the aqueous cleavage of the Ge-Ge bond of Ge(OGeH3)(GeH3)2-GeH3 (a cluster model of germanium under its native oxide) by water, 3 further explicit waters, in pure water, an alternative to the lowest path found, direct path with no adduct by LC-ωPBE-D3(BJ)/SMD//B3LYP-D4 (remark: this method missed its lab check; ωB97M-V's barriers for Ge and SiGe are far above those from measured etch rates) → Gibbs energy barrier at 25 °C (largest rise from the reactants or any minimum reached first) 158.6 kJ/mol
aqueous cleavage of the Si-N bond of the silicon oxynitride cluster model Si(OSiH3)3-NHSiH3 by HF2⁻ with NH4⁺, 3 further explicit waters, etchant at 1 mol/L, its parts already together, associative path by LC-ωPBE-D3(BJ)/SMD//B3LYP-D4 (remark: this method missed its lab check; ωB97M-V's Si-N barriers are far below those from measured etch rates) → Gibbs energy barrier at 25 °C (largest rise from the reactants or any minimum reached first) 53.4 kJ/mol, log10 of the Eyring rate per bond in s⁻¹ (25 °C, 1 mol/L of preassociated etchant) 3.4
aqueous cleavage of the Si-H bond of Si-H at a corner of a ten-atom cage cut from silicon and capped with H, as on a (111) face (a cluster model of silicon) by NH2O⁻, 3 further explicit waters, etchant at 1 mol/L, an alternative to the lowest path found, associative path by PBE0-D3(BJ)/SMD//B3LYP-D4 (remark: this method missed its lab check) → Gibbs energy barrier at 25 °C (largest rise from the reactants or any minimum reached first) 109.8 kJ/mol
aqueous cleavage of the Si-O bond of Si(C(CH3)3)(CH3)2-OSiH3 (a cluster model of a silylated oxide or low-k film) by water, 3 further explicit waters, in pure water, direct path with no adduct by r2SCAN-D4/SMD//B3LYP-D4 (remark: this method missed its lab check) → Gibbs energy barrier at 25 °C (largest rise from the reactants or any minimum reached first) 151.2 kJ/mol, log10 of the Eyring rate per bond in s⁻¹ (25 °C, in pure water) -13.7
aqueous cleavage of the Si-O bond of Si(OH)3-OAs(OH)2 (a cluster model of arsenic-doped oxide) by H3PO4 with H3O⁺, 3 further explicit waters, etchant at 1 mol/L, its parts already together, an alternative to the lowest path found, associative path by ωB97M-V/C-PCM//B3LYP-D4 (remark: this method missed its lab check; a structure keeps a stray imaginary mode) → Gibbs energy barrier at 25 °C (largest rise from the reactants or any minimum reached first) 76.7 kJ/mol
the aqueous cleavage of the Si-O bond of Si(OSiH3)F2-OSiH3 (a cluster model of SiO2) by F⁻, 2 further explicit waters, etchant at 1 mol/L, an alternative to the lowest path found, associative path by LC-ωPBE-D3(BJ)/SMD//B3LYP-D4 (remark: this method missed its lab check; rough, as a constrained structure stands in for a saddle) → Gibbs energy barrier at 25 °C (largest rise from the reactants or any minimum reached first) 59.5 kJ/mol
acid hydrolysis of the Si–N bond in the silicon nitride cluster model Si(NH2)3-NH2 by H3O⁺ in aqueous solution, 4 further explicit waters, etchant at 1 mol/L, associative path by LC-ωPBE-D3(BJ)/SMD//B3LYP-D4 (remark: this method missed its lab check; ωB97M-V's Si-N barriers are far below those from measured etch rates) → Gibbs energy barrier at 25 °C (largest rise from the reactants or any minimum reached first) 41.3 kJ/mol, log10 of the Eyring rate per bond in s⁻¹ (25 °C, 1 mol/L of etchant) 5.6
the aqueous cleavage of the Si-O bond of Si(OSiH3)F2-OSiH3 (a cluster model of SiO2) by OH⁻, 1 further explicit water, etchant at 1 mol/L, associative path by ωB97M-V/C-PCM//B3LYP-D4 (remark: this method missed its lab check; with so few waters the barrier may be far off) → Gibbs energy barrier at 25 °C (largest rise from the reactants or any minimum reached first) 63.5 kJ/mol, log10 of the Eyring rate per bond in s⁻¹ (25 °C, 1 mol/L of etchant) 1.7
F⁻-induced scission of the Si-Br bond of the halogen-etched Si model cluster Si(SiH3)3-Br in water, 1 further explicit water, etchant at 1 mol/L, associative path by PBE0-D3(BJ)/SMD//B3LYP-D4 (remark: this method missed its lab check; rough, as its top isn't a saddle; with so few waters the barrier may be far off) → Gibbs energy barrier at 25 °C (largest rise from the reactants or any minimum reached first) 28.8 kJ/mol, log10 of the Eyring rate per bond in s⁻¹ (25 °C, 1 mol/L of etchant) 7.7
H3PO4-assisted aqueous hydrolysis of the Si-Si bond of Si(OH)F-Si on a cage edge, in a ten-atom silicon cluster model capped with H mimicking a (100) face, 3 further explicit waters, etchant at 1 mol/L, associative path by ωB97M-V/SMD//B3LYP-D4 (remark: this method missed its lab check) → Gibbs energy barrier at 25 °C (largest rise from the reactants or any minimum reached first) 83.9 kJ/mol, log10 of the Eyring rate per bond in s⁻¹ (25 °C, 1 mol/L of etchant) -1.9, log10 of the second-order Eyring rate constant per bond in L mol⁻¹ s⁻¹ (25 °C, dilute limit) -1.9
oxidation of the Si–H bond in SiH2(OH)-H by peracetic acid in aqueous solution, 3 further explicit waters, etchant at 1 mol/L, multistep oxidation by PBE0-D3(BJ)/SMD//B3LYP-D4 (remark: this method missed its lab check) → Gibbs energy barrier at 25 °C (largest rise from the reactants or any minimum reached first) 80.2 kJ/mol, log10 of the Eyring rate per bond in s⁻¹ (25 °C, 1 mol/L of etchant) -1.3
HF/H3O⁺ etching of the Si-H bond of the SiH(GeH3)2-H cluster (model for SiGe) in water, 3 further explicit waters, etchant at 1 mol/L, its parts already together, direct path with no adduct by LC-ωPBE-D3(BJ)/SMD//B3LYP-D4 (remark: this method missed its lab check) → Gibbs energy barrier at 25 °C (largest rise from the reactants or any minimum reached first) 102.7 kJ/mol, log10 of the Eyring rate per bond in s⁻¹ (25 °C, 1 mol/L of preassociated etchant) -5.2
the aqueous oxidation of the Si-Si bond of SiH(SiH3)2-SiH3 (a cluster model of silicon) by HO2⁻, 4 further explicit waters, etchant at 1 mol/L, an alternative to the lowest path found, multistep oxidation by LC-ωPBE-D3(BJ)/SMD//B3LYP-D4 (remark: this method missed its lab check) → Gibbs energy barrier at 25 °C (largest rise from the reactants or any minimum reached first) 82.0 kJ/mol
aqueous oxidation of the Si-As bond of SiH2(OH)-AsH2 (a cluster model of arsenic-doped silicon) by H2O2 with F⁻, 3 further explicit waters, etchant at 1 mol/L, its parts already together, multistep oxidation by ωB97M-V/C-PCM//B3LYP-D4 (remark: this method missed its lab check) → Gibbs energy barrier at 25 °C (largest rise from the reactants or any minimum reached first) 58.6 kJ/mol, log10 of the Eyring rate per bond in s⁻¹ (25 °C, 1 mol/L of preassociated etchant) 2.5
aqueous cleavage of the Si-O bond of the silicon oxynitride cluster model Si(NH2)(OH)2-OSiH3 by HF2⁻ with NH4⁺, 3 further explicit waters, etchant at 1 mol/L, its parts already together, an alternative to the lowest path found, associative path by LC-ωPBE-D3(BJ)/SMD//B3LYP-D4 (remark: this method missed its lab check; the vibrations don't confirm a saddle) → Gibbs energy barrier at 25 °C (largest rise from the reactants or any minimum reached first) 68.4 kJ/mol
the aqueous cleavage of the Si-C bond of Si(OH)3-CF3 (a cluster model of a low-k film, as made or after a plasma) by OH⁻, 3 further explicit waters, etchant at 1 mol/L, associative path by ωB97M-V/SMD//B3LYP-D4 (remark: this method missed its lab check) → Gibbs energy barrier at 25 °C (largest rise from the reactants or any minimum reached first) 50.0 kJ/mol, log10 of the Eyring rate per bond in s⁻¹ (25 °C, 1 mol/L of etchant) 4.0, log10 of the second-order Eyring rate constant per bond in L mol⁻¹ s⁻¹ (25 °C, dilute limit) 10.0
cleavage of the Si-N bond in SiH(OH)2-NHSiH3 (Si3N4 cluster model) by aqueous F⁻ in the presence of NH4⁺, 3 further explicit waters, etchant at 1 mol/L, its parts already together, associative path by ωB97M-V/C-PCM//B3LYP-D4 (remark: this method missed its lab check; ωB97M-V's Si-N barriers are far below those from measured etch rates) → Gibbs energy barrier at 25 °C (largest rise from the reactants or any minimum reached first) 52.0 kJ/mol, log10 of the Eyring rate per bond in s⁻¹ (25 °C, 1 mol/L of preassociated etchant) 3.7
Si–H oxidation reaction between SiH(OH)2-H and H2O2 in water, 3 further explicit waters, etchant at 1 mol/L, one-step oxidation by DLPNO-CCSD(T)/CBS//B3LYP-D4 plus ωB97M-V/SMD solvation (remark: this method missed its lab check) → Gibbs energy barrier at 25 °C (largest rise from the reactants or any minimum reached first) 121.0 kJ/mol, log10 of the Eyring rate per bond in s⁻¹ (25 °C, 1 mol/L of etchant) -8.4
TaO(OH)2-NHTaO(OH)2 + HF2⁻ reaction in water (Ta–N cleavage, cluster model of an oxidized Ta nitride surface), 3 further explicit waters, etchant at 1 mol/L, a path on which the metal first binds the new group by PBE0-D3(BJ)/SMD//B3LYP-D4 (remark: this method missed its lab check; the metal has fewer neighbors than in many solids, so may react far more easily than its film; the metal may hold too few waters; ωB97M-V's barriers on metals are below measured ones; forms with a further bridge, which can be much lower, were left out) → Gibbs energy barrier at 25 °C (largest rise from the reactants or any minimum reached first) 43.1 kJ/mol, log10 of the Eyring rate per bond in s⁻¹ (25 °C, 1 mol/L of etchant) 5.2
the aqueous oxidation of the Si-H bond of SiH2(SiH3)-H (a cluster model of silicon) by peracetic acid, 3 further explicit waters, etchant at 1 mol/L, an alternative to the lowest path found, multistep oxidation by r2SCAN-D4/SMD//B3LYP-D4 (remark: this method missed its lab check) → Gibbs energy barrier at 25 °C (largest rise from the reactants or any minimum reached first) 117.6 kJ/mol
Si–Si cleavage through NH3-assisted water attack on SiH(SiH3)F-SiH3 (a molecular model of silicon) in aqueous solution, 3 further explicit waters, etchant at 1 mol/L, associative path by ωB97M-V/SMD//B3LYP-D4 (remark: this method missed its lab check) → Gibbs energy barrier at 25 °C (largest rise from the reactants or any minimum reached first) 47.6 kJ/mol, log10 of the Eyring rate per bond in s⁻¹ (25 °C, 1 mol/L of etchant) 4.5, log10 of the second-order Eyring rate constant per bond in L mol⁻¹ s⁻¹ (25 °C, dilute limit) 4.5
the aqueous cleavage of the Si-N bond of Si(NH2)(OH)2-N(SiH3)2 (a cluster model of silicon nitride) by H2PO4⁻, 3 further explicit waters, etchant at 1 mol/L, associative path by PBE0-D3(BJ)/SMD//B3LYP-D4 (remark: this method missed its lab check; probably overstates the barrier, as another protonated group would leave first; ωB97M-V's Si-N barriers are far below those from measured etch rates) → Gibbs energy barrier at 25 °C (largest rise from the reactants or any minimum reached first) 36.5 kJ/mol, log10 of the Eyring rate per bond in s⁻¹ (25 °C, 1 mol/L of etchant) 6.4
reaction of the HF2⁻ anion with MoO2(OH)–OMoO2OH (model compound for MoO3) that cleaves the Mo–O linkage in water, no further explicit waters, etchant at 1 mol/L, an alternative to the lowest path found, a path on which the metal first binds the new group by ωB97M-V/SMD//B3LYP-D4 (remark: this method missed its lab check; the metal has fewer neighbors than in many solids, so may react far more easily than its film; the metal may hold too few waters; with so few waters the barrier may be far off; ωB97M-V's barriers on metals are below measured ones; forms with a further bridge, which can be much lower, were left out) → Gibbs energy barrier at 25 °C (largest rise from the reactants or any minimum reached first) 33.4 kJ/mol
splitting of Zn(OH)(H2O)2-OSn(OH)3 at the Zn-O linkage by aqueous HF etchant (cluster model for IGZO, ITO and other In, Ga, Zn or Sn oxides), 3 further explicit waters, etchant at 1 mol/L, a path on which the metal first binds the new group by ωB97M-V/C-PCM//B3LYP-D4 (remark: this method missed its lab check; the metal has fewer neighbors than in many solids, so may react far more easily than its film; the metal may hold too few waters; ωB97M-V's barriers on metals are below measured ones; forms with a further bridge, which can be much lower, were left out) → Gibbs energy barrier at 25 °C (largest rise from the reactants or any minimum reached first) 35.6 kJ/mol, log10 of the Eyring rate per bond in s⁻¹ (25 °C, 1 mol/L of etchant) 6.6
the aqueous cleavage of the Si-O bond of Si(OH)3-OSiH3 (a cluster model of SiO2) by H3PO4 with H3O⁺, 3 further explicit waters, etchant at 1 mol/L, its parts already together, associative path by ωB97M-V/C-PCM//B3LYP-D4 (remark: this method missed its lab check; a lower path may exist) → Gibbs energy barrier at 25 °C (largest rise from the reactants or any minimum reached first) 91.6 kJ/mol, log10 of the Eyring rate per bond in s⁻¹ (25 °C, 1 mol/L of preassociated etchant) -3.3
wet-chemical scission of the organosilicate low-k model compound Si(CH3)2(OH)–OSiH3 at its Si–O bond by F⁻ plus NH4⁺ in aqueous medium, 3 further explicit waters, etchant at 1 mol/L, its parts already together, associative path by ωB97M-V/SMD//B3LYP-D4 (remark: this method missed its lab check) → Gibbs energy barrier at 25 °C (largest rise from the reactants or any minimum reached first) 73.3 kJ/mol, log10 of the Eyring rate per bond in s⁻¹ (25 °C, 1 mol/L of preassociated etchant) -0.1
SnF3-NHSn(OH)3 + HF2⁻ reaction in water (Sn–N cleavage, cluster model of an oxidized Sn nitride surface), 3 further explicit waters, etchant at 1 mol/L, an alternative to the lowest path found, a path on which the metal first binds the new group by LC-ωPBE-D3(BJ)/SMD//B3LYP-D4 (remark: this method missed its lab check; the metal has fewer neighbors than in many solids, so may react far more easily than its film; the metal may hold too few waters; ωB97M-V's barriers on metals are below measured ones; forms with a further bridge, which can be much lower, were left out) → Gibbs energy barrier at 25 °C (largest rise from the reactants or any minimum reached first) 126.9 kJ/mol
hydrolysis of the Ti–O bond in the TiO2 cluster model Ti(OH)3-OTi(OH)3 by H2O in aqueous solution, 4 further explicit waters, in pure water, hydrolysis by LC-ωPBE-D3(BJ)/SMD//B3LYP-D4 (remark: this method missed its lab check; the metal has fewer neighbors than in many solids, so may react far more easily than its film; the metal may hold too few waters; ωB97M-V's barriers on metals are below measured ones; forms with a further bridge, which can be much lower, were left out) → Gibbs energy barrier at 25 °C (largest rise from the reactants or any minimum reached first) 38.2 kJ/mol, log10 of the Eyring rate per bond in s⁻¹ (25 °C, in pure water) 6.1
Si-O bond of Si(OH)2-O in the Si(OH)2O(SiH2O)4 ring broken by aqueous H3PO4 plus H3O⁺, as a cluster model of SiO2, 3 further explicit waters, etchant at 1 mol/L, its parts already together, associative path by ωB97M-V/C-PCM//B3LYP-D4 (remark: this method missed its lab check) → Gibbs energy barrier at 25 °C (largest rise from the reactants or any minimum reached first) 74.1 kJ/mol, log10 of the Eyring rate per bond in s⁻¹ (25 °C, 1 mol/L of preassociated etchant) -0.2
reaction in which H3PO4 cleaves the Nb–N bond of NbO(OH)2-NHNbO(OH)2, a model fragment of an oxidised niobium nitride surface, in an aqueous medium, 3 further explicit waters, etchant at 1 mol/L, a path on which the metal first binds the new group by LC-ωPBE-D3(BJ)/SMD//B3LYP-D4 (remark: this method missed its lab check; the metal has fewer neighbors than in many solids, so may react far more easily than its film; the metal may hold too few waters; ωB97M-V's barriers on metals are below measured ones; forms with a further bridge, which can be much lower, were left out) → Gibbs energy barrier at 25 °C (largest rise from the reactants or any minimum reached first) 36.1 kJ/mol, log10 of the Eyring rate per bond in s⁻¹ (25 °C, 1 mol/L of etchant) 6.5
the aqueous cleavage of the Si-Br bond of Si(SiH3)3-Br (a cluster model of silicon after a halogen's etch) by water (helped by HF), 3 further explicit waters, etchant at 1 mol/L, associative path by ωB97M-V/SMD//B3LYP-D4 (remark: this method missed its lab check; another of the molecules may react from a side branch more easily; rough, as its top isn't a saddle) → Gibbs energy barrier at 25 °C (largest rise from the reactants or any minimum reached first) 34.0 kJ/mol, log10 of the Eyring rate per bond in s⁻¹ (25 °C, 1 mol/L of etchant) 6.8, log10 of the second-order Eyring rate constant per bond in L mol⁻¹ s⁻¹ (25 °C, dilute limit) 6.8
GeH(SiH3)(OH)-SiH3 + HO2⁻ reaction in aqueous solution (Ge–Si bond oxidation, SiGe cluster model), 3 further explicit waters, etchant at 1 mol/L, multistep oxidation by PBE0-D3(BJ)/SMD//B3LYP-D4 (remark: this method missed its lab check; ωB97M-V's barriers for Ge and SiGe are far above those from measured etch rates) → Gibbs energy barrier at 25 °C (largest rise from the reactants or any minimum reached first, even off the path) 28.6 kJ/mol